We ran HSE06 hybrid DFT on SrSiOSe2 (P2_12_12_1) and found that its formation energy is -2.0 eV/atom. We ran DFT (PBEsol) on CrFePt2 (C2/m) and found that its formation energy is -0.2 eV/atom. When InAl3P4 (P-4m2) is calculated with r2SCAN+rVV10 (remark: doubtful: it includes the strain energy of another functional's geometry), the formation energy is -0.6 eV/atom. When CaLa3Pt2Si2 (P1) is calculated with HSE06 hybrid DFT (remark: doubtful: it includes the strain energy of another functional's geometry), the formation energy is -1.0 eV/atom. We ran DFT-LDA on GeGaSbSe (P3m1) and found that its formation energy is -0.2 eV/atom. We ran r2SCAN+D3(BJ) on HfSn2S4Se2 (Cm) and found that its formation energy is -0.9 eV/atom. When In2AlAsN4 (Pm) is calculated with PET-MAD-S 1.6 (machine-learned potential), the formation energy is -0.2 eV/atom. When SrReTeO6 (P312) is calculated with r2SCAN meta-GGA, the formation energy is -1.8 eV/atom.